Computed values

compound & case & functional & saddle-point distance R(Ge···C) of the bond formed in the reaction [Å] & saddle-point distance R(H···Si) of the bond formed in the reaction [Å] & TS bond length of the scissile Ge-H bond [Å] & lower limit of the transition-state imaginary vibrational frequency [1/cm] \\
\hline
4H-SiC(11-20) (rest of the surface covered with H) & reaction GeH4(g) → GeH3* + H* (dissociative adsorption; GeH3 goes to the C atom and H to the Si atom) at two bonded surface atoms (bare Si and bare C), periodic cell with a 1.07 nm² cross section & r2SCAN+rVV10 & 2.76 & 1.66 & 1.74 & 203 \\